First-principles data

formula	symmetry	theory	remark	formation energy [eV per atom]
Hf2MoMn3	R-3m	SCAN	doubtful: it includes the strain energy of another functional's geometry	-0.15
ZrPt$_{3}$Se$_{5}$Te$_{3}$	P3m1	vdW-DF-cx	doubtful: it includes the strain energy of another functional's geometry	-0.44